{"compound": "monoclinic KHO(0 1 0) surface", "space_group": "P21/c", "system": "thickness t = 3.9 Å", "method": "GGA-PBEsol", "surface formation energy [J/m²]": 0.23}
{"compound": "CoTeMoO6", "system": "neutral Mo vacancy in a sheet, 36-atom cell", "method": "r2SCAN+rVV10", "remark": "not the ground state", "computed largest spacing between adjacent energy levels near the Fermi level [eV]": 1.139, "computed energy gap between occupied and unoccupied states [eV]": 1.139}
{"compound": "tetragonal intermetallic Co2Pt(0 0 1) surface", "space_group": "I41/amd", "system": "thickness t = 11.0 Å", "method": "N12", "density of states N(E) averaged over approximately EF ± 0.2 eV [states/eV per atom]": 1.389, "largest local spin magnetic moment μ_spin [μB]": 1.816}
{"compound": "CuAl2AsSe2", "space_group": "I-4m2", "system": "(100) surface, 3.9 Å film", "method": "GGA-PBEsol", "surface formation energy [J/m²]": 0.51}
{"compound": "orthorhombic intermetallic Co3Ni5", "space_group": "Cmmm", "method": "MEAM (force field)", "bulk modulus [GPa]": 201}
{"compound": "rhombohedral zinc germanium nitride", "space_group": "R3m", "system": "v_{N}⁰ defect (next to 3 Ge and 1 Zn), 28-atom host supercell", "method": "r²SCAN", "average displacement of first-nearest-neighbor atoms away from the defect site [Å]": -0.027, "largest displacement of a host atom [Å]": 0.065}
{"compound": "monoclinic intermetallic Au5Cu2(1 0 0) surface", "space_group": "C2/c", "system": "thickness t = 12.6 Å", "method": "HSE", "WF [eV]": 4.67}
{"compound": "monoclinic Zn3AsBr2I", "space_group": "Pm", "method": "HSEsol", "computed largest spacing between adjacent energy levels near the Fermi level [eV]": 2.262, "computed energy gap between occupied and unoccupied states [eV]": 2.262}
{"compound": "WMo2S5Te", "system": "v_{S}⁰ defect (site 5 of 5) in a sheet, 27-atom host supercell", "method": "HISS", "remark": "doubtful", "electron affinity χ [eV]": 4.03}
{"compound": "tetragonal intermetallic Mg5La4Y", "space_group": "P4/mmm", "method": "HSE", "remark": "doubtful: it includes the strain energy of another functional's geometry", "formation enthalpy [eV atom⁻¹]": -0.16}
{"compound": "trigonal tantalum niobium vanadium carbide (Ta3NbV2C6)", "space_group": "P3m1", "system": "Va_{C}⁰ defect (site 1 of 6), 48-atom supercell, referenced to the pure elements", "method": "r2SCAN+D3(BJ)", "formation energy [eV]": 0.65}
{"compound": "tetragonal Pd3PtNi4Ge2Ti2", "space_group": "I4mm", "method": "GGA-PBEsol", "remark": "doubtful: the cell and its end members may not have kept one structure", "enthalpy of mixing ΔH_mix from the P4mm end members Pd2Ni2GeTi and Pt2Ni2GeTi [meV/atom]": -20.62}
{"compound": "orthorhombic perovskite YGaO3(1 0 0) surface", "system": "thickness t = 8.3 Å", "method": "HSE", "avg. NN distance rNN [Å]": 1.985, "slab thickness between the outermost nuclei [Å]": 7.276, "minimum distance between any two atoms [Å]": 1.872}
{"compound": "orthorhombic Zr2PtSi2Ge", "space_group": "Pmn21", "method": "r²SCAN", "density of states N(E) averaged over approximately EF ± 0.4 eV [states/eV per atom]": 0.330}
{"compound": "La3Ta2N6", "space_group": "I4/mmm", "system": "(101) surface, 11.9 Å film", "method": "HISS", "computed band gap Eg [eV]": 0.00}
{"compound": "orthorhombic intermetallic V5Al(1 0 0) surface", "space_group": "Cmmm", "system": "thickness t = 6.4 Å", "method": "HSE", "remark": "doubtful: it includes the strain energy of another functional's geometry", "surface formation energy [J/m²]": 2.76}
{"compound": "tetragonal potassium copper hydride (KCuH2)", "space_group": "I-42d", "system": "Zn_{Cu} defect, sublattice concentration 1/8", "method": "GGA-PBEsol", "remark": "doubtful", "energy of substitution [eV]": 1.53}
{"compound": "D022 TaPd3", "space_group": "I4/mmm", "system": "Mn substituting for Pd (site 1 of 2), 1 in 27", "method": "PET-OMat-S (machine-learned potential)", "energy of substitution [eV]": 0.93}
{"compound": "rhombohedral indium gallium selenide (In3GaSe4)", "space_group": "R3m", "system": "v_{Ga}⁰ defect, 32-atom host supercell", "method": "PBEsol+D3", "largest local spin magnetic moment μ_spin [μB]": 0.063}
{"compound": "trigonal intermetallic Co7Ni2", "space_group": "P-31m", "system": "v_{Ni}⁰ defect, 27-atom host supercell", "method": "PBEsol+DMFT", "largest paramagnetic-state d-shell local moment at long times [μB]": 1.160, "largest unscreened (instantaneous) d-shell local moment [μB]": 1.718}
{"compound": "orthorhombic calcium zinc oxide (Ca2ZnO3)", "space_group": "Immm", "system": "(0 1 0)-oriented surface, thickness t = 14.0 Å", "method": "vdW-DF3-opt2", "ionization energy [eV]": 4.54}
{"compound": "Ta3NbN5", "space_group": "Cm", "method": "GGA-PBEsol", "formation enthalpy [eV atom⁻¹]": -1.29}
{"compound": "Ga3AlAs4", "space_group": "P-4m2", "system": "S substituting for As (next to 2 Al and 2 Ga), 1 in 16", "method": "HSE", "computed largest spacing between adjacent energy levels near the Fermi level [eV]": 1.377, "computed energy gap between occupied and unoccupied states [eV]": 0.000, "observed": "Ga0.75Al0.25As (alloy, F-43m): band gap 1.81 eV (film, 300 K, direct, reflectivity)"}
{"compound": "half-Heusler lithium zinc arsenide(1 1 0) surface", "system": "thickness t = 16.6 Å", "method": "mTASK", "electron affinity χ [eV]": 1.85}